Compound & Case & Method & Remark & Decadic logarithm of the rate coefficient in s⁻¹ for reaction out of the adsorbed state at 250 °C \\
\hline
amorphous SiO2 with 4.1 OH per nm² & reaction O-[C4H12NSi]* + RuCp2 → O-Ru(C5H5)* + [C4H12NSi]C5H5 (RuCp2 = bis(cyclopentadienyl)ruthenium) at a full inhibitor layer of bis(dimethylamino)dimethylsilane (bound by SiMe2(NMe2)2 + H* → SiC4H12N* + C2H7N; 2.1 per nm²), 1.45 nm² cell, gas at 10 Pa & transition-state theory on ωB97M-V//r2SCAN+rVV10 & not checked against measurements; a higher saddle may lie on the way; from a constrained structure, not a true saddle; one patch of a glass that a learned potential made; the slab has a lower form; with estimated vibrations & -29.1 \\